Calculated properties

Calculations on a surface Al atom (bonded to 6 O; 1.2 Å below the surface's top heavy atom; one of 7 alike) of hydroxylated α-Al2O3(0001), with 15.3 bridging OH per nm² with r²SCAN+rVV10 yield a shortest Al–O bond length of 1.89 angstrom and a longest Al–O bond of 1.94 angstrom.